Calculated properties

VASP (PBEsol, Makov-Payne) gives AlGaN:Si (Al content 30%, Si concentration 10^18 cm⁻³, T_growth = 1050 °C, Δμ(N) = −1 eV) a log10 electron carrier concentration (cm^-3) of 17.86 and a supersaturation of the n-type dopant of -1.09 eV.